triclinic Ni5(SeO3)4Br2 in P-1, u: 9.3, double counting: following, bands: pbesol, kelvin: 600
functional: PBEsol+DMFT at 600 K with U = 9.3 eV, paramagnetic
paramagnet's gap by DMFT: 4.7 eV
paramagnet's largest lasting local moment along one axis by DMFT: 1.89 μB
largest instantaneous local moment along one axis by DMFT: 1.92 μB

monoclinic Sc5Co2 in C2/c
functional: PBEsol+DMFT at 600 K with a fixed double counting, paramagnetic
paramagnet's gap by DMFT: 0.0 eV
mass enhancement by DMFT: 1.04
electronic heat capacity coefficient γ by DMFT, per formula unit: 22.8 mJ/(mol K²)
largest instantaneous local moment along one axis by DMFT: 1.38 μB
paramagnet's largest lasting local moment along one axis by DMFT: 0.05 μB

tetragonal CaFe4Al8 in I4/mmm, double counting: fixed, kelvin: 600
functional: r²SCAN+DMFT at 600 K with a fixed double counting, paramagnetic
paramagnet's gap by DMFT: 0.0 eV

monoclinic Cr3Se4
functional: PBEsol+DMFT at 600 K with a fixed double counting, paramagnetic
paramagnet's gap by DMFT: 0.0 eV
largest instantaneous local moment along one axis by DMFT: 3.89 μB
paramagnet's largest lasting local moment along one axis by DMFT: 3.72 μB